Simulation summary

Compound; Symmetry; Method; Density of states N(E) averaged over approximately E_F ± 0.4 eV [states/eV per atom]
Zr5Al3N; P63/mcm; TPSS; 0.711